First-principles data

- monoclinic As2Te3, nickel atom occupying an arsenic lattice site (Ni_As), at the 4i position with 6 Te nearest neighbours at 2.88 Å on average: r²SCAN+rVV10 shortest Ni–Te separation, defect charge +1 2.54 angstrom, off-centre displacement of the Ni atom at charge +1 0.13 angstrom, shortest Ni–Te separation, defect charge 0 2.52 angstrom, off-centre displacement of the Ni atom at charge 0 0.10 angstrom